When a two-dimensional crystal of VSn₂Se₆ in R3̄, #148 (1 layer) is calculated with HSE12s (remark: not the ground state; doubtful), the work function is 5.93 eV.

When the (110) surface of ordered Hg₀.₅Zn₀.₅Se in I4̄2d, #122 (6.3 Å film) is calculated with DFT-PBEsol, the electron affinity is 4.28 eV.

When the (110) surface of SrV₃O₈ in C2/m, #12 (4.7 Å film) is calculated with DFT-PBEsol, the largest spin moment on one atom is 0.717 μB.

We ran DFT-r2SCAN on Co_Ga in orthorhombic LaGaO₃ (1 in 8) (remark: doubtful: two programs disagree under PBEsol) and found that its substitution energy is 2.48 eV.

We ran DFT-r2SCAN on Pb_Al (site 1 of 3) in WAl₅ in P6₃22, #182 (1 in 40) and found that its density of states within about 0.4 eV of the Fermi level is 0.192 states/eV per atom.

We ran HSE12s on TaGe₂ in P6₂22, #180 and found that its density of states within about 0.4 eV of the Fermi level is 0.267 states/eV per atom.

We ran HISS on SrO2 in Immm and found that its calculated smallest direct gap is 5.469 eV.

We ran DFT-r2SCAN on the (010) surface of La₂ZnSi in P2₁/m, #11 (8.2 Å film) and found that its mean distance to the nearest neighbour is 2.795 Å, its distance between the film's outermost nuclei is 6.375 Å and its shortest distance between two atoms is 2.478 Å.

When Ba₂MgPd₄In₃ in C222, #21 is calculated with DFT-PBEsol, the density of states within about 0.4 eV of the Fermi level is 0.532 states/eV per atom.

When the (112̄0) surface of Ru₂Ni₃Cu₂ in R3̄m, #166 (6.5 Å film) is calculated with r2SCAN+rVV10 (remark: doubtful: it includes the strain energy of another functional's geometry), the surface energy is 2.62 J/m2.

We ran DFT-HSE06 on Ir₄AlIn₂Sn₃ in P2/m, #10 and found that its volume is 18.6 Å³/atom.

We ran SOGGA on Mo_Ga in chalcopyrite CuGaSe₂ (1 in 8) and found that its net spin moment of the cell is 1.073 μB and its largest spin moment on one atom is 0.804 μB.